{"compound": "the aqueous cleavage of the Ge-Ge bond of Ge(GeH3)(OH)2-GeH3 (a cluster model of germanium) by water", "system": "no further explicit waters, etchant at 1 mol/L, direct path with no adduct", "method": "ωB97M-V/SMD//B3LYP-D4", "remark": "this method missed its lab check", "electronic energy of the reactant complex relative to the separated reactants [kJ/mol]": -18.2, "electronic energy of the transition state relative to the separated reactants (Ge-O forms, Ge-Ge breaks and H transfer) [kJ/mol]": 134.3, "electronic energy of the product complex relative to the separated reactants [kJ/mol]": -22.6}
{"compound": "the aqueous cleavage of the Si-Si bond of SiHF2-SiH3 (a cluster model of silicon) by HF with H3O⁺", "system": "3 further explicit waters, etchant at 1 mol/L, its parts already together, associative path", "method": "ωB97M-V/SMD//B3LYP-D4", "remark": "this method missed its lab check", "electronic energy of the reactant complex relative to the separated reactants [kJ/mol]": -28.4, "electronic energy of the first transition state relative to the separated reactants (Si-F forms) [kJ/mol]": -25.1, "electronic energy of the intermediate relative to the separated reactants (adduct) [kJ/mol]": -35.3, "electronic energy of the second transition state relative to the separated reactants (Si-Si breaks and H transfer) [kJ/mol]": 47.6, "electronic energy of the product complex relative to the separated reactants [kJ/mol]": -157.0}
{"compound": "aqueous HF/H3O⁺ cleavage of the Ge-F bond in Ge(OH)3-F", "system": "3 extra explicit H2O, [preassociated etchant] = 1 M, associative mechanism", "method": "ωB97M-V/SMD//B3LYP-D4", "remark": "this method missed its lab check", "electronic energy of the reactant complex relative to the separated reactants [kJ/mol]": -44.0, "electronic energy of the first transition state relative to the separated reactants (Ge-F forms and H transfer) [kJ/mol]": -39.1, "electronic energy of the intermediate relative to the separated reactants (adduct) [kJ/mol]": -78.8, "electronic energy of the second transition state relative to the separated reactants (Ge-F breaks and H transfer) [kJ/mol]": -39.0, "electronic energy of the product complex relative to the separated reactants [kJ/mol]": -44.2}
{"compound": "germanium-silicon bond oxidation by an aqueous etchant of H2O2 plus HCl in the Ge(SiH3)3-SiH3 cluster used to model SiGe", "system": "+3 explicit H2O, [preassociated etchant] = 1 M, one-step oxidation", "method": "ωB97M-V/SMD//B3LYP-D4", "remark": "this method missed its lab check", "electronic energy of the reactant complex relative to the separated reactants [kJ/mol]": -20.5, "electronic energy of the transition state relative to the separated reactants (Ge-O forms, Si-O forms, Ge-Si breaks, O-O breaks and H transfer) [kJ/mol]": 83.9, "electronic energy of the product complex relative to the separated reactants [kJ/mol]": -465.0}
{"compound": "the aqueous cleavage of the Si-O bond of Si(OH)2-O in the ring Si(OH)2O(SiH2O)3 (a cluster model of SiO2) by H2PO4⁻", "system": "3 further explicit waters, etchant at 1 mol/L, associative path", "method": "ωB97M-V/SMD//B3LYP-D4", "remark": "this method missed its lab check", "electronic energy of the reactant complex relative to the separated reactants [kJ/mol]": -56.3, "electronic energy of the first transition state relative to the separated reactants (Si-O forms) [kJ/mol]": -33.4, "electronic energy of the first intermediate relative to the separated reactants (adduct) [kJ/mol]": -37.8, "electronic energy of the second transition state relative to the separated reactants (H transfer) [kJ/mol]": 2.2, "electronic energy of the second intermediate relative to the separated reactants (adduct) [kJ/mol]": -7.4, "electronic energy of the third transition state relative to the separated reactants (Si-O breaks) [kJ/mol]": -2.7}
{"compound": "hydrolysis of the Si-Si bond in Si(SiH3)(OH)2-SiH3 (a cluster model of silicon) in aqueous solution", "system": "model with 4 extra explicit waters, reacting directly in pure water without forming an adduct", "method": "ωB97M-V/SMD//B3LYP-D4", "remark": "this method missed its lab check", "electronic energy of the reactant complex relative to the separated reactants [kJ/mol]": -48.4, "electronic energy of the first transition state relative to the separated reactants (Si-O forms, Si-Si breaks and H transfer) [kJ/mol]": 27.3, "electronic energy of the intermediate relative to the separated reactants (with the bond broken and a new group on the center) [kJ/mol]": 15.6, "electronic energy of the second transition state relative to the separated reactants (H transfer) [kJ/mol]": 20.9, "electronic energy of the product complex relative to the separated reactants [kJ/mol]": -148.9}
{"compound": "aqueous cleavage of the Si-O bond of Si(OH)3-OPO(OH)2 (a cluster model of phosphosilicate glass) by OH⁻ with N(CH3)4⁺", "system": "3 extra explicit H2O, [preassociated etchant] = 1 M, associative mechanism", "method": "ωB97M-V/SMD//B3LYP-D4", "remark": "this method missed its lab check", "electronic energy of the reactant complex relative to the separated reactants [kJ/mol]": -184.7, "electronic energy of the first transition state relative to the separated reactants (Si-O forms and H transfer) [kJ/mol]": -127.9, "electronic energy of the intermediate relative to the separated reactants (adduct) [kJ/mol]": -148.2, "electronic energy of the second transition state relative to the separated reactants (Si-O breaks) [kJ/mol]": -143.1, "electronic energy of the product complex relative to the separated reactants [kJ/mol]": -178.9}
{"compound": "W-O bond breaking by HF(aq) plus H3O⁺(aq) in WO3 modeled as a WO2(OH)-OWO2OH cluster", "system": "3 extra explicit H2O, [preassociated etchant] = 1 M, via initial coordination of the entering group to the metal", "method": "ωB97M-V/SMD//B3LYP-D4", "remark": "this method missed its lab check; includes the metal's uptake of water; the metal may hold too few waters; forms with a further bridge, which can be much lower, were left out", "electronic energy of the reactant complex relative to the separated reactants [kJ/mol]": -110.2, "electronic energy of the first transition state relative to the separated reactants (W-F forms and H transfer) [kJ/mol]": -79.9, "electronic energy of the intermediate relative to the separated reactants (with the bond whole and a new group other than water on the metal) [kJ/mol]": -154.6}
{"compound": "splitting of the Si–N linkage of Si(NHSiH3)(OH)2-NHSiH3 (a molecular model of silicon nitride) by a pair of HF molecules in aqueous media", "system": "3 extra explicit H2O, [preassociated etchant] = 1 M, associative mechanism", "method": "ωB97M-V/SMD//B3LYP-D4", "remark": "this method missed its lab check", "electronic energy of the reactant complex relative to the separated reactants [kJ/mol]": -50.0, "electronic energy of the first transition state relative to the separated reactants (Si-F forms) [kJ/mol]": -29.2, "electronic energy of the first intermediate relative to the separated reactants (adduct) [kJ/mol]": -92.1, "electronic energy of the second intermediate relative to the separated reactants (adduct) [kJ/mol]": -93.2, "electronic energy of the second transition state relative to the separated reactants (Si-N breaks) [kJ/mol]": -71.8, "electronic energy of the product complex relative to the separated reactants [kJ/mol]": -113.6}
{"compound": "H2SO4-mediated Mo–O bond scission in the MoO3 model cluster MoO2(OH)-OMoO2OH in water", "system": "3 extra explicit H2O, [preassociated etchant] = 1 M, via initial coordination of the entering group to the metal", "method": "ωB97M-V/SMD//B3LYP-D4", "remark": "this method missed its lab check; includes the metal's uptake of water; the metal may hold too few waters; forms with a further bridge, which can be much lower, were left out", "electronic energy of the reactant complex relative to the separated reactants [kJ/mol]": -87.9, "electronic energy of the first transition state relative to the separated reactants (Mo-O forms) [kJ/mol]": -74.1, "electronic energy of the first intermediate relative to the separated reactants (with the bond whole and a new group other than water on the metal) [kJ/mol]": -100.5, "electronic energy of the second transition state relative to the separated reactants (H transfer) [kJ/mol]": -62.4, "electronic energy of the second intermediate relative to the separated reactants (with the bond whole and a new group other than water on the metal) [kJ/mol]": -57.0, "electronic energy of the third transition state relative to the separated reactants (Mo-O breaks) [kJ/mol]": -57.6}
{"compound": "the aqueous cleavage of the Si-O bond of Si(CH=CH2)(CH3)2-OSiH3 (a cluster model of a silylated oxide or low-k film) by H3PO4", "system": "3 further explicit waters, etchant at 1 mol/L, direct path with no adduct", "method": "ωB97M-V/SMD//B3LYP-D4", "remark": "this method missed its lab check", "electronic energy of the reactant complex relative to the separated reactants [kJ/mol]": -38.3, "electronic energy of the transition state relative to the separated reactants (Si-O forms, Si-O breaks and 3 H transfers) [kJ/mol]": 39.4, "electronic energy of the product complex relative to the separated reactants [kJ/mol]": -43.7}
{"compound": "the aqueous cleavage of the Ti-O bond of Ti(OH)3-OTi(OH)3 (a cluster model of TiO2) by HF2⁻", "system": "2 further explicit waters, etchant at 1 mol/L, a path on which the metal first binds the new group", "method": "ωB97M-V/SMD//B3LYP-D4", "remark": "this method missed its lab check; includes the metal's uptake of water; the metal may hold too few waters; forms with a further bridge, which can be much lower, were left out", "electronic energy of the reactant complex relative to the separated reactants [kJ/mol]": -86.6, "electronic energy of the first transition state relative to the separated reactants (Ti-F forms and H transfer) [kJ/mol]": -65.6, "electronic energy of the first intermediate relative to the separated reactants (with the bond whole and a new group other than water on the metal) [kJ/mol]": -105.7, "electronic energy of the second transition state relative to the separated reactants (Ti-F forms) [kJ/mol]": -98.6, "electronic energy of the second intermediate relative to the separated reactants (with the bond whole and a new group other than water on the metal) [kJ/mol]": -140.5, "electronic energy of the third transition state relative to the separated reactants (Ti-O breaks) [kJ/mol]": -94.1}
{"compound": "aqueous cleavage of the Si-Si bond of SiH(OSiH3)(SiH3)-SiH3 (a cluster model of silicon's native oxide) by acid hydrolysis with H3O⁺", "system": "microsolvated by 3 additional H2O, c(etchant) = 1 mol/L, direct path without an adduct", "method": "ωB97M-V/SMD//B3LYP-D4", "remark": "this method missed its lab check; probably too high, as the hydronium must stay beside the bond", "electronic energy of the reactant complex relative to the separated reactants [kJ/mol]": -24.8, "electronic energy of the transition state relative to the separated reactants (Si-O forms, Si-Si breaks and 2 H transfers) [kJ/mol]": 98.1, "electronic energy of the product complex relative to the separated reactants [kJ/mol]": -110.8}
{"compound": "aqueous cleavage of the Si-O bond of Si(CH3)2-O in the ring Si(CH3)2O(SiH2O)3 (a cluster model of a low-k organosilicate) by water (helped by H3PO4)", "system": "microsolvated by 3 additional H2O, c(etchant) = 1 mol/L, direct path without an adduct", "method": "ωB97M-V/SMD//B3LYP-D4", "remark": "this method missed its lab check", "electronic energy of the reactant complex relative to the separated reactants [kJ/mol]": -37.9, "electronic energy of the transition state relative to the separated reactants (Si-O forms, Si-O breaks and 2 H transfers) [kJ/mol]": 45.9, "electronic energy of the product complex relative to the separated reactants [kJ/mol]": -32.0}
{"compound": "zirconium silicate model compound SiF3-OZr(OH)3 undergoing Si–O cleavage by HF2⁻ in aqueous medium", "system": "associative attack at 1 molar etchant, with 3 more water molecules included explicitly", "method": "ωB97M-V/SMD//B3LYP-D4", "remark": "this method missed its lab check; includes the metal's uptake of water; the metal may hold too few waters; forms with a further bridge, which can be much lower, were left out", "electronic energy of the reactant complex relative to the separated reactants [kJ/mol]": -123.4, "electronic energy of the first transition state relative to the separated reactants (Si-F forms) [kJ/mol]": -113.0, "electronic energy of the first intermediate relative to the separated reactants (adduct) [kJ/mol]": -155.2, "electronic energy of the second transition state relative to the separated reactants (H transfer) [kJ/mol]": -119.0, "electronic energy of the second intermediate relative to the separated reactants (adduct) [kJ/mol]": -135.2, "electronic energy of the third transition state relative to the separated reactants (Si-F forms) [kJ/mol]": -118.1}
{"compound": "aqueous-phase oxidation by the ClO⁻ anion of the Si-Si bond in SiF2-Si on a silicon (100) surface modeled by an edge of a ten-atom silicon cage with H termination", "system": "3 additional explicit water molecules, 1 M etchant, single-step oxidation", "method": "ωB97M-V/SMD//B3LYP-D4", "remark": "this method missed its lab check", "electronic energy of the reactant complex relative to the separated reactants [kJ/mol]": -43.2, "electronic energy of the transition state relative to the separated reactants (2 Si-O bonds form, Si-Si breaks and O-Cl breaks) [kJ/mol]": -34.3, "electronic energy of the product complex relative to the separated reactants [kJ/mol]": -555.7}